| Compound | Space group | Case | Functional | Remark | Result |
|---|---|---|---|---|---|
| anti-CdI2-type Ti2O | P-3m1 | +2% uniaxial strain along [1-100], other dimensions held | HSE06 hybrid DFT | - | calculated band gap 0.00 eV |
| trigonal PdCuSb₂ | #164 | - | GGA-PBEsol | doubtful | mean carrier speed at the Fermi energy 7.055 10⁵ m/s |